| Formula | Case | Functional | Remark | q_Bader of the reacting O atom at the TS [e] | q_Bader of the reacting H atom at the TS [e] | q_Bader of the reacting Hf atom at the TS [e] | q_Bader of the reacting N atom at the TS [e] |
|---|---|---|---|---|---|---|---|
| OH-terminated amorphous SiO2 (4.1 OH/nm²) | reaction O-H* + O-Hf(NEt2)3* → (O)2Hf(NEt2)2* + HNEt2 (later ligand exchange; following O-H* + Hf(NEt2)4 → O-Hf(NEt2)3* + HNEt2; the grafted Hf is bonded to one O of the surface), surface supercell of 1.45 nm² | r²SCAN+rVV10 | one patch of a glass that a learned potential made | -1.52 | 0.58 | 2.50 | -1.27 |